{"formula": "monoclinic ZrO2", "case": "La_Zr-N_O associate, charge +1, spin 1/2, on the O site with 3 Zr at a mean 2.09 Å, about C1 symmetry, nucleus: O with 3 Zr at 2.08 to 2.12 Å, 2.7 Å from the atom with the most spin", "xc": "DD-PBE0 on HSE06 geometries", "¹⁷O hyperfine coupling (Axx + Ayy + Azz)/3 [MHz]": -9.98, "axial component of the ¹⁷O hyperfine tensor, (A∥ − A_iso)/2 [MHz]": -4.92, "oxygen-17 quadrupole coupling constant (QCC) [MHz]": -1.09, "atomic spin population (Voronoi partitioning) [electrons]": 0.028}
{"formula": "tetragonal SrTiO3", "case": "Rh_Ti, charge +1, spin 1, about C1 symmetry, nucleus: O with 1 Rh at 1.86 Å, 1 Ti at 2.16 Å and 2 Sr at 2.69 Å, 1.86 Å from the atom with the most spin", "xc": "DFT-HSE06", "remark": "some of the distortion may be the host's own", "¹⁷O hyperfine coupling (Axx + Ayy + Azz)/3 [MHz]": -12.5, "axial component of the ¹⁷O hyperfine tensor, (A∥ − A_iso)/2 [MHz]": 13.8, "oxygen-17 quadrupole coupling constant (QCC) [MHz]": -3.68, "EFG asymmetry parameter η": 0.05, "atomic spin population (Voronoi partitioning) [electrons]": 0.331, "l = 0 projected spin population in the atom's PAW sphere [electrons]": 0.005}
{"formula": "α-quartz SiO2", "case": "Hf_Si-Na_i associate, charge 0, spin 1/2, about C1 symmetry, nucleus: O with 1 Si at 1.60 Å and 1 Hf at 1.95 Å, 1.95 Å from the atom with the most spin", "xc": "r2SCAN on HSE06 geometries", "remark": "this charge is never the stable one; in a test radical the isotropic part was over 25% off the all-electron value", "¹⁷O hyperfine coupling (Axx + Ayy + Azz)/3 [MHz]": -11.7, "axial component of the ¹⁷O hyperfine tensor, (A∥ − A_iso)/2 [MHz]": -2.46}
{"formula": "zircon-type HfSiO4", "case": "Cu_Hf, charge 0, spin 3/2, about Cs symmetry, nucleus: O with 1 Si at 1.62 Å, 1 Cu at 2.18 Å and 1 Hf at 2.21 Å, 2.18 Å from the atom with the most spin, mean of 2 alike", "xc": "PBEsol on HSE06 geometries", "remark": "a lower, rearranged state exists; the ground state is unsure", "¹⁷O hyperfine coupling (Axx + Ayy + Azz)/3 [MHz]": -17.3, "axial component of the ¹⁷O hyperfine tensor, (A∥ − A_iso)/2 [MHz]": -4.14, "oxygen-17 quadrupole coupling constant (QCC) [MHz]": 3.56, "atomic spin population (Voronoi partitioning) [electrons]": 0.099}
{"formula": "tetragonal GeO2", "case": "Ga_Ge-Si_Ge associate, charge +1, spin 1, about Cs symmetry, nucleus: O with 1 Si at 1.85 Å, 1 Ge at 2.07 Å and 1 Ga at 2.10 Å, 3.09 Å from the atom with the most spin", "xc": "r2SCAN on HSE06 geometries", "remark": "in a test radical the isotropic part was over 25% off the all-electron value", "¹⁷O hyperfine coupling (Axx + Ayy + Azz)/3 [MHz]": -39.2, "axial component of the ¹⁷O hyperfine tensor, (A∥ − A_iso)/2 [MHz]": -48.1}
{"formula": "hexagonal La2O3", "sg": "P-3m1, no. 164", "case": "Ti_La, charge 0, spin 1/2, about Cs symmetry, nucleus: O with 1 Ti at 1.91 Å and 3 La at 2.50 to 2.58 Å, 1.91 Å from the atom with the most spin, mean of 2 alike", "xc": "DFT-HSE06", "¹⁷O hyperfine coupling (Axx + Ayy + Azz)/3 [MHz]": 3.99, "axial component of the ¹⁷O hyperfine tensor, (A∥ − A_iso)/2 [MHz]": -0.99, "oxygen-17 quadrupole coupling constant (QCC) [MHz]": -0.16, "EFG asymmetry parameter η": 0.09, "atomic spin population (Voronoi partitioning) [electrons]": -0.001, "l = 0 projected spin population in the atom's PAW sphere [electrons]": -0.001}
{"formula": "alpha-Al2O3", "sg": "R-3c", "case": "Hf on Al's site next to a vacancy of Al, charge -3, spin 1/2, about C1 symmetry, nucleus: O with 3 Al at 1.84 to 1.91 Å and 1 Hf at 2.11 Å, 2.11 Å from the atom with the most spin", "xc": "DD-PBE0 on HSE06 geometries", "¹⁷O hyperfine coupling (Axx + Ayy + Azz)/3 [MHz]": 1.92, "axial component of the ¹⁷O hyperfine tensor, (A∥ − A_iso)/2 [MHz]": -5.70, "oxygen-17 quadrupole coupling constant (QCC) [MHz]": 2.66, "atomic spin population (Voronoi partitioning) [electrons]": 0.072}
{"formula": "monoclinic HfO2", "case": "Mg_Hf-W_Hf associate, charge -1, spin 1/2, about C1 symmetry, nucleus: O with 1 W at 1.86 Å, 1 Hf at 2.09 Å and 1 Mg at 2.30 Å, 1.86 Å from the atom with the most spin", "xc": "DD-PBE0 on HSE06 geometries", "¹⁷O hyperfine coupling (Axx + Ayy + Azz)/3 [MHz]": 1.16, "axial component of the ¹⁷O hyperfine tensor, (A∥ − A_iso)/2 [MHz]": -6.17, "oxygen-17 quadrupole coupling constant (QCC) [MHz]": -2.62, "atomic spin population (Voronoi partitioning) [electrons]": 0.031}
{"formula": "HfZrO4", "sg": "Pc, no. 7", "case": "Co_Hf, polar orthorhombic phase, Hf and Zr in alternate (001) planes, charge -1, spin 2, about C1 symmetry, nucleus: O with 1 Co at 2.01 Å, 1 Hf at 2.02 Å and 1 Zr at 2.13 Å, 2.01 Å from the atom with the most spin", "xc": "r2SCAN on HSE06 geometries", "remark": "in a test radical the isotropic part was over 25% off the all-electron value", "¹⁷O hyperfine coupling (Axx + Ayy + Azz)/3 [MHz]": -16.3, "axial component of the ¹⁷O hyperfine tensor, (A∥ − A_iso)/2 [MHz]": -3.96}
{"formula": "rutile TiO2", "case": "Mo_Ti, charge -1, spin 3/2, about D2h symmetry, nucleus: O with 2 Ti at 1.91 Å and 1 Mo at 2.05 Å, 2.05 Å from the atom with the most spin, mean of 2 alike", "xc": "DD-PBE0 on HSE06 geometries", "¹⁷O hyperfine coupling (Axx + Ayy + Azz)/3 [MHz]": 3.54, "axial component of the ¹⁷O hyperfine tensor, (A∥ − A_iso)/2 [MHz]": -0.80, "oxygen-17 quadrupole coupling constant (QCC) [MHz]": -1.58, "atomic spin population (Voronoi partitioning) [electrons]": 0.048}
{"formula": "cubic In2O3", "case": "Os_In, charge +2, spin 3/2, on the In site with 6 O at a mean 2.18 Å, about S6 symmetry, nucleus: O with 4 In at 2.16 to 2.21 Å, 4.49 Å from the atom with the most spin, mean of 6 alike", "xc": "PBEsol on HSE06 geometries", "¹⁷O hyperfine coupling (Axx + Ayy + Azz)/3 [MHz]": -0.45, "axial component of the ¹⁷O hyperfine tensor, (A∥ − A_iso)/2 [MHz]": -0.21, "oxygen-17 quadrupole coupling constant (QCC) [MHz]": 0.91, "atomic spin population (Voronoi partitioning) [electrons]": 0.005}
{"formula": "rock-salt MgO", "case": "Na_Mg-Ti_Mg associate, charge 0, spin 1/2, about Cs symmetry, nucleus: O with 1 Ti at 1.98 Å, 4 Mg at 2.04 to 2.22 Å and 1 Na at 2.24 Å, 1.98 Å from the atom with the most spin", "xc": "DFT-HSE06", "¹⁷O hyperfine coupling (Axx + Ayy + Azz)/3 [MHz]": 2.72, "axial component of the ¹⁷O hyperfine tensor, (A∥ − A_iso)/2 [MHz]": 0.51, "oxygen-17 quadrupole coupling constant (QCC) [MHz]": 1.19, "EFG asymmetry parameter η": 0.09, "atomic spin population (Voronoi partitioning) [electrons]": -0.005, "l = 1 component of the spin population in the atom's PAW sphere [electrons]": -0.010}
{"formula": "monoclinic Ga2O3", "case": "Bi_Ga, charge +1, spin 1/2, on the Ga site with 6 O at a mean 2.00 Å, about Cs symmetry, nucleus: O with 3 Ga at 1.89 to 2.13 Å and 1 Bi at 2.20 Å, 2.2 Å from the atom with the most spin", "xc": "DD-PBE0 on HSE06 geometries", "¹⁷O hyperfine coupling (Axx + Ayy + Azz)/3 [MHz]": -46.4, "axial component of the ¹⁷O hyperfine tensor, (A∥ − A_iso)/2 [MHz]": -17.7, "atomic spin population (Voronoi partitioning) [electrons]": 0.101}
{"formula": "cubic Y2O3", "sg": "Ia-3, no. 206", "case": "F_O-F_O associate, charge +1, spin 1/2, about C1 symmetry, nucleus: O with 4 Y at 2.22 to 2.33 Å, 4.23 Å from the atom with the most spin", "xc": "DD-PBE0 on HSE06 geometries", "remark": "this charge is never the stable one", "¹⁷O hyperfine coupling (Axx + Ayy + Azz)/3 [MHz]": -12.0, "axial component of the ¹⁷O hyperfine tensor, (A∥ − A_iso)/2 [MHz]": -2.21, "oxygen-17 quadrupole coupling constant (QCC) [MHz]": -0.67, "atomic spin population (Voronoi partitioning) [electrons]": 0.043}
{"formula": "InGaZnO4", "sg": "P2/m, no. 10", "case": "Al_Zn-Li_Zn associate, Ga and Zn ordered in rows, charge +1, spin 1/2, about C1 symmetry, nucleus: O with 1 Ga at 1.92 Å, 1 Li at 2.01 Å and 1 Zn at 2.04 Å, with the most spin", "xc": "PBEsol on HSE06 geometries", "¹⁷O hyperfine coupling (Axx + Ayy + Azz)/3 [MHz]": -21.9, "axial component of the ¹⁷O hyperfine tensor, (A∥ − A_iso)/2 [MHz]": -77.6, "oxygen-17 quadrupole coupling constant (QCC) [MHz]": -6.87, "atomic spin population (Voronoi partitioning) [electrons]": 0.522}
{"formula": "4H-SiC", "case": "Ge_Si-O_C associate, 4H polytype, charge +1, spin 1/2, on the hexagonal site of C and the quasi-cubic site of Si, about Cs symmetry, nucleus: O with 3 Si at 1.83 to 1.85 Å, part of the defect, 2.56 Å from the atom with the most spin", "xc": "PBEsol on HSE06 geometries", "¹⁷O hyperfine coupling (Axx + Ayy + Azz)/3 [MHz]": -190, "axial component of the ¹⁷O hyperfine tensor, (A∥ − A_iso)/2 [MHz]": -10.7, "oxygen-17 quadrupole coupling constant (QCC) [MHz]": 5.71, "atomic spin population (Voronoi partitioning) [electrons]": 0.114}